Computed values

| crystal | system | theory | remark | result |
|---|---|---|---|---|
| aqueous [Ru(OH)3(H2O)3] complex | oct., spin mult. 2 | ωB97M-V/SMD//B3LYP-D4 with 12 explicit outer waters | - | ⟨Σq_IAO⟩ of the outer waters -0.06 e |
| the reaction SiHBr* → SiBr* + H* on Si-terminated C49-TiSi2(021) (axes a < c < b) | - | rev-vdW-DF2 | this method missed its lab check | energy barrier for the surface reaction from the adsorbed initial state 0.24 eV |